First-principles data

| crystal | symmetry | case | functional | result |
|---|---|---|---|---|
| CaC2-I | - | - | DFT-PBEsol | C11 104.3 GPa; C12 31.93 GPa; C13 16.97 GPa; C33 249.9 GPa; C44 -2.11 GPa |
| NaN3 | R-3m | -1.6% biaxial strain in the (0001) plane | HSE06@PBE | calculated direct band gap 5.703 eV |